First-principles data

| compound | system | method | remark | ²H C_Q [MHz] | electric field gradient asymmetry parameter |
|---|---|---|---|---|---|
| a-InGaZnO$_4$ (cooling rate 3 K/ps) | H atom (of a hydroxyl; nearest O at 0.972 and 1.93 Å; its O has Ga at 1.94 Å (which has 6 O), Ga at 2.07 Å (5 O), Zn at 2.50 Å (5 O)) at interstitial H (charge -1; as a hydroxyl; nearest metals Ga at 2.4 Å, Ga at 2.5 Å, Zn at 2.5 Å, Ga at 2.6 Å and In at 2.7 Å) | r2SCAN meta-GGA | such values missed their lab check, which had only other elements; a learned potential made the glass; metals trap two of the electrons, and in HSE06 such forms are almost never as stable as charge +1; includes a lasting rearrangement of the glass | 0.267 | 0.03 |
| amorphous Ga2O3 | H atom (of a hydroxyl; nearest O at 1.012 and 2.56 Å; its O has Ga at 1.88 Å (which has 5 O), Ga at 1.92 Å (5 O)) at interstitial H (charge -1; as a hydroxyl; nearest metals Ga at 2.0 Å, Ga at 2.5 Å, Ga at 2.5 Å, Ga at 3.1 Å and Ga at 3.7 Å) | HSE06 on r²SCAN geometries | such values missed their lab check, which had only other elements; a learned potential made the glass; metals trap two of the electrons, and in HSE06 such forms are almost never as stable as charge +1 | 0.189 | 0.08 |
| amorphous InGaZnO_x (In/Ga/Zn molar ratio 5/1/6) | H atom (of a hydroxyl; nearest O at 1.018 and 1.52 Å; its O has Zn at 2.03 Å (which has 4 O), In at 2.16 Å (5 O)) at interstitial H (charge -1; as a hydroxyl; nearest metals Zn at 2.3 Å, In at 2.6 Å, In at 2.8 Å, Zn at 2.9 Å and In at 2.9 Å) | HSE06 on r²SCAN geometries | such values missed their lab check, which had only other elements; a learned potential made the glass; it may ionize in a larger cell; metals trap two of the electrons, and in HSE06 such forms are almost never as stable as charge +1 | 0.153 | 0.02 |
| amorphous In-Ga-Zn oxide (In:Ga:Zn = 2:1:1) | H atom (neighbours Zn at 1.72 Å (which has 3 O), In at 2.14 Å (5 O), In at 2.36 Å (5 O), In at 2.44 Å (5 O); nearest O at 2.62 and 2.69 Å) at an O vacancy holding two H (charge +2; as one H on metal and a hydroxyl; the missing O was bonded to 3 In and 1 Zn; nearest metals Zn at 1.8 Å, In at 2.1 Å, In at 2.4 Å, In at 2.4 Å and Ga at 3.8 Å) | LAK on r²SCAN geometries | such values missed their lab check, which had only other elements; a learned potential made the glass | 0.027 | 0.27 |